Q: What does rev-vdW-DF2//r2SCAN+rVV10 give for the reaction HfCl4 → HfCl3* + Cl* on disordered RuO2 layer on Ru(0001), with 3.8 OH per nm² (a model of ruthenium's native oxide) (1.57 nm² cell) (remark: r2SCAN+rVV10 missed its lab check on barriers; from a constrained structure, not a true saddle; includes a change of the surface's moments; its electronic state is in doubt; one patch of a glass that a learned potential made)?
A: The surface reaction barrier starting from the adsorbed state is -0.01 eV.